Calculated properties

crystal & space group & theory & remark & energy of mixing from BaO and SrO in the P42/mnm structure [meV/atom] \\
\hline
BaSrO2 & Cmmm & LDA & doubtful: it includes the strain energy of another functional's geometry & 5.869 \\